DFT results

formula  symmetry  system  method  remark  result
Ta  Im-3m  free-standing 1.73 nm diameter [111] nanowire, 37 atoms per repeat, 300 K, current along the wire  RPBE on rescaled r2SCAN geometries  not checked against measurements; functionals differ widely on its moments; its moments gain little, and may vanish with more k-points; the k-mesh may miscount a channel  G_ball 23.5 G₀; ballistic conductance per unit cross-sectional area 0.763 ×10¹⁵ S/m²; ballistic G/A as a fraction of the bulk value 0.451; conductivity normalised by its bulk value at the same constant τ 0.264
baddeleyite-type HfO2  -  interstitial H (H_i), charge 0, spin 1/2, about C1 symmetry, nucleus: Hf with 7 O at 2.04 to 2.25 Å, 4.29 Å from the atom with the most spin  r2SCAN on HSE06 geometries  this charge is never the stable one  Voronoi spin population of the atom 0.007 electrons
the reaction Ni(PF3)* → Ni* + PF3* on Si-terminated NiSi2(111)  -  -  RPBE//rev-vdW-DF2  this method puts whole depositions too far uphill  ΔEr (each adsorbed species calculated separately) 1.09 eV
Si(100)-(2×1), with one Br on each dimer atom  -  one impact of a neutral 15 eV Ar atom, incident along the normal, aimed at a point 0.1 Å from the highest atom, which is Br, on a line that passes 0.10 Å from Br 2.1 Å above the top and 0.70 Å from Si at the top, slab at 0 K, depths below the host's highest atom, negative above it  r2SCAN molecular dynamics  one trajectory, not a mean  E_kin,slab(t = 66 fs) 8.72 eV; E_kin,slab(t = 107.1 fs) 5.70 eV; E_kin,slab(t = 527.1 fs) 3.25 eV
a-InGaZnO4 obtained at a quenching rate of 3 K ps⁻¹  -  O atom (bonded to 3 In and 1 Zn; 2.98 Å from the defect) at an O vacancy holding one H (charge -1; as H on metal; the missing O was bonded to 3 In; nearest metals In at 1.9 Å, In at 1.9 Å, In at 2.0 Å, Zn at 2.9 Å and Ga at 3.5 Å)  r²SCAN  not checked against measurements; a learned potential made the glass; metals trap two of the electrons, and in HSE06 such forms are almost never as stable as charge +1; includes a lasting rearrangement of the glass; without the cell's charged background, about 0.2 eV higher per unit of positive charge; with the core hole its sign may differ  initial-state ΔBE(O 1s) vs. the O mean in the defect-free film 0.29 eV; initial-state O 1s core-level binding energy shift relative to the same atom in the defect-free structure -0.26 eV
Sc-substituted polar orthorhombic Hf0.75Zr0.25O2 with Sc on 6.25% of cation sites and 1.56% of the O sites vacant to compensate it  -  zero stress, one Hf23Zr7Sc2O63 special quasirandom structure (SQS)  GGA-PBEsol  not checked against measurements  unit-cell parameter a 5.227 Å; b-axis lattice parameter 5.025 Å; cell parameter c 5.060 Å
gas-phase ion-pair formation e⁻ + TiEtCl → TiCl⁻ + C2H5⁺ + e⁻  -  -  CCSD(T)//ωB97X-D3(BJ)  not checked against measurements  0 K thermochemical limit for the reaction 9.50 eV
Si–Si bond cleavage in the silicon cluster model Si(OH)3-SiH3 by OH⁻ in the presence of N(CH3)4⁺ in aqueous solution  -  with 3 extra water molecules treated explicitly, 1 mol L⁻¹ preassembled etchant, via an associative pathway  LC-ωPBE-D3(BJ)/SMD//B3LYP-D4  this method missed its lab check  effective activation Gibbs energy at 25 °C (maximum rise above the lowest preceding minimum, reactants included) 53.0 kJ/mol; common logarithm of the transition-state theory (TST) rate per bond per second with 1 molar pre-associated etchant at 25 °C 3.5
α-Ge  -  pair made of a P substitutional and interstitial H (P_Ge–H_i), experimental lattice constants, q = 0, C_3v point group  RPBE  the structure may be metastable in r2SCAN  H-Ge bond distance at the defect in the 64-site cell with one k-point 1.632 Å; ⟨d(P–Ge)⟩ (defect P, 3 neighbors, 64-site cell, 1 k-point) 2.385 Å
the reaction Mo(CO)2(NO)* → Mo(CO)2* + NO* on Mo(110)  -  -  rev-vdW-DF2  this method missed its lab check; the barrier may be far too high, as the path may not begin at the reactant's lowest pose; no saddle, as the path falls straight to the products  proposed-path barrier height above the adsorbed initial state 0.47 eV
amorphous Ga-Zn-O with Ga:Zn = 2:1  -  O atom (neighbours Ga at 1.81 Å (which has 4 O), Ga at 1.84 Å (4 O), Zn at 2.04 Å (4 O)), quenched structure 1, no defects  HSE06 ΔSCF on r2SCAN geometries  not checked against measurements; a learned potential made the glass  ΔBE(O 1s) relative to the O mean in the defect-free film 0.10 eV
wurtzite-structure AlN with 8.33% of its cation sites occupied by B  -  no applied stress, one quasirandom Al44B4N48 supercell, single-domain homogeneous reversal by way of the h-BN-type structure  GGA-PBEsol  not checked against measurements  ferroelectric switching barrier 243.7 meV per formula unit; energy of the switched state relative to the initial state, with the dopant sites unchanged 0.0 meV per formula unit
AsH3 adsorbed on the bare (111) facet of Pt  -  coverage 0.94 per nm², reacted: split into As (on Pt) and 3 × H (on Pt), 3 As-H bonds opened  rev-vdW-DF2  the same calculation in r2SCAN+rVV10 missed its lab check; other products may be lower  E_ads for reactive adsorption from the gas phase (negative if exothermic) -3.73 eV
clean TiN(100)  -  reaction C4H9S* + H2 → BuSH + H* at a full inhibitor layer of butanethiol (bound by BuSH → C4H9S* + ½ H2; 5.6 per nm²), lateral cell area: 1.78 nm²  optB88-vdW//r2SCAN+rVV10  r2SCAN+rVV10 missed its lab check on layers' densities and losses  ΔEr for forming the adsorbed products from the non-interacting reactants 0.63 eV; reaction energy from the separated reactants to the separated products 1.62 eV; energy required to desorb the gaseous product 0.99 eV
amorphous SiO2 with 4.1×10¹⁴ OH/cm²  -  reaction Si(nBu)(OH)3 → C4H11O3Si* + H* (by O-H scission, opening one of the surface's Si-O bonds; Si(nBu)(OH)3 = butyltrihydroxysilane), 1.45 nm² supercell, gas pressure 10 Pa  transition-state theory on HSE06-D3(BJ)//r2SCAN+rVV10  r2SCAN+rVV10 missed its lab check on sticking probabilities; one patch of a glass that a learned potential made; the slab has a lower form  Arrhenius activation energy for reaction from the adsorbed state (250 °C) 0.87 eV; lg(k/s⁻¹) for the reaction starting from the adsorbed state, 250 °C 5.0; lg(k_rev/s⁻¹), T = 250 °C 1.7; lg(rf / s⁻¹) per site, reverse reaction excluded, T = 250 °C 2.3
free-standing (100) slab of cubic (Fm-3m) ZrO2 with 2 cation layers  -  bare slab, symmetry preserved  one-shot HSE06 on r2SCAN+rVV10 orbitals and geometries  not checked against measurements  E_rel of the parent crystal (reference: bulk monoclinic P21/c) 174.4 meV per cation
the reaction HCO* → CH* + O* on Ru(0001)  -  -  optB88-vdW//rev-vdW-DF2  not checked against measurements  ΔEr (each adsorbed species calculated separately) -1.33 eV
atomic O adsorbed on β-Si3N4(0001) with 6.0 Cl and 6.0 NH per nm²  -  at an adsorbate coverage of 0.67 per square nanometre  r2SCAN+rVV10  not checked against measurements; at best metastable, as a reacted form is lower in r2SCAN+rVV10; a bond of the surface opens  adsorption energy, negative when adsorption is favourable -2.22 eV; E_ads (vs. ½ O2) 0.62 eV
bare Cu(111)  -  reaction RuO4 → RuO4* (between the inhibitors) at a full inhibitor layer of butanoic acid (bound by nPrCOOH → C4H7O2* + ½ H2; 6.1 per nm²), less one molecule per cell,, 1.48 nm² cell, gas at 10 Pa  transition-state theory on rev-vdW-DF2//r2SCAN+rVV10  not checked against measurements; from a constrained structure, not a true saddle; the adsorbed precursor is ionized, so this holds only at about one per cell; the inhibitors move aside, over an unknown barrier; the top may be a constrained point on the way into the layer; with estimated vibrations  Arrhenius activation energy for reaction from the adsorbed state (250 °C) 0.33 eV; lg(k/s⁻¹) for the reaction starting from the adsorbed state, 250 °C 8.9
thermal ALD of Ir on Ir(211) from Ir(C2H4)2Cp, then O2, then H2  -  doses: 10 Pa for 2 s then 100 Pa for 10 s then 100 Pa for 10 s, with 5 s purges  a mean-field microkinetic model on optB88-vdW//rev-vdW-DF2 (worse than guessing on published processes)  this model missed its lab check; every site acts as a step edge in the model; the precursor already loosens a ligand as it lands; the model has no sink for the precursor's carbon, so any that stays limits growth; self-limited growth, with solid IrO2 favoured  net Ir GPC at 100 °C 0.33 atoms/nm²
2-atom molybdenum cluster supported on hydroxylated α-Al2O3(0001) bearing 15.3 bridging OH per square nanometre  -  lowest-energy structure found, unreacted with the surface  GGA-PBEsol  the same calculation in r2SCAN+rVV10 missed its lab check  energy per atom above the bulk-metal reference 4.20 eV; mean adsorption energy per atom relative to free atoms (positive = exothermic) 2.92 eV
gas-phase reaction ZnEt → Zn + Et  -  -  PBE0-D3(BJ)  -  reaction enthalpy for bond cleavage at 298 K 50.7 kJ/mol; reaction entropy at 298 K and 1 bar 117 J/(mol K)
PbCa3  Pm-3m, cubic  structure optimized with r2SCAN  GGA-PBEsol  it has a gap, or nearly one, in some functional, so may be no metal; the lattice has imaginary phonons at 295 K in one or more functionals  ballistic conductance per unit area across the (001) plane 0.0732 ×10¹⁵ S/m²; ballistic conductance per unit area across the (110) plane 0.0739 ×10¹⁵ S/m²; ballistic conductance per unit area across the (111) plane 0.0750 ×10¹⁵ S/m²
H-covered Ge(001)-2×1, with its top layer of Si  -  reaction H* + H* → H2(g) (recombinative desorption; both atoms leave one Si atom) with both atoms from the first of two neighbouring top atoms that aren't dimerised (SiH-H and SiH-H), 2.56 nm² cell  HSE06-D3(BJ)//r2SCAN+rVV10  r2SCAN+rVV10 missed its lab check on barriers; the saddle covers only part of the step  activation energy 2.02 eV; reverse activation energy from the adsorbed products 0.33 eV
gas-phase dissociation ZrEtCl3 → ZrCl3 + C2H5  -  -  B2GP-PLYP-D3(BJ)//ωB97X-D3(BJ)  not checked against measurements  0 K bond dissociation energy 2.85 eV
gas-phase reaction Ti(MeCp)(OMe)3 → Ti(MeCp)(OMe)2 + OMe  -  -  CCSD(T)//PBE0-D3(BJ)  not checked against measurements  reaction enthalpy for bond cleavage at 298 K 367.4 kJ/mol
gas-phase dissociative ionization e⁻ + GeH2(vinyl) → GeH(vinyl) + H⁺ + 2 e⁻  -  -  ωB97M-V//ωB97X-D3(BJ)  not checked against measurements  0 K thermochemical limit for the reaction 15.70 eV
otherwise H-covered 4H-SiC(0001) with bilayer steps  -  reaction SiH2Cl* + H* → SiH2* + HCl(g) (elimination from an adsorbed fragment; the group's Cl leaves with the other site's H) at an atom of a step's edge and the lower terrace's nearest (C-SiH2Cl and Si-H), 2.62 nm² cell  r2SCAN+rVV10  the reference surface relaxed to a lower form  ΔZPE‡ -0.14 eV; ZPE correction to the reaction energy, with separated products as the final state -0.12 eV
RhSi  P213  free-standing 0.59 nm diameter [110] nanowire, 14 atoms per repeat, as Rh7Si7  r²SCAN  -  N_broken/N_bulk for bonds no longer than 2.98 Å in the ideal cut 43 %; proportion of under-coordinated atoms in the unrelaxed, as-cut geometry 100 %
Rh(PF3)4(ads) → Rh(PF3)3(ads) + PF3(ads) on Rh(111)  -  -  r2SCAN+rVV10//rev-vdW-DF2  the same calculation in rev-vdW-DF2 missed its lab check; the slab's lower magnetic state isn't used  reaction barrier measured from the adsorbed reactant 0.13 eV
InN  P6_3mc, hexagonal  I2 stacking fault on (0001)  r²SCAN  -  normal displacement across the fault (positive for expansion) 0.038 Å; change in electron potential energy across the fault in the direction of the cation face -0.190 eV
gas-phase reaction Mo(iPr)Cl5 → MoCl5 + iPr  -  -  r2SCAN-D4//PBE0-D3(BJ)  -  reaction enthalpy for bond cleavage at 298 K 47.9 kJ/mol